Compound & Symmetry & System & Method & Result \\
\hline
Sr2MgAg & Fm-3m & Ba substituting for Sr, 1 in 16 & r2SCAN meta-GGA & density of states within about 0.4 eV of the Fermi level 0.794 states/eV per atom \\
BaAuO2 & C2/m & (110) surface, 20.6 Å film & r2SCAN+D3(BJ)-ATM & work function 5.3 eV \\